Calculated properties

Q: What does PBEsol give for Ag at the (21-31) twin boundary in hcp Ru (1.07 solute atoms per nm²) (remark: the same calculation in r2SCAN missed its lab check)?
A: The segregation energy from its most stable site in bulk Ru (negative if bound) (most stable site) is -0.90 eV.

Q: What does r2SCAN give for Cu diffusion along the coincidence interface of Ru(0001) with Ti(0001) (16:13 surface cells in registry, relative rotation 13.9°, titanium strained by 2.2% and 2.2%) (remark: this method missed its lab check; an idealized interface; metastable, as the host can rebuild around the defect)?
A: The segregation energy from its most stable site in bulk Ru (negative if bound) is -0.61 eV.